Simulation summary

CaY5Te6 (C2/m) | r²SCAN+rVV10 | interband contribution to ε2 at 3 eV: 1.6 | interband contribution to ε2 at 5 eV: 8.6
Ir2In2Ga (Immm) | DFT (r2SCAN) | volume per atom: 17.9 Å^3/atom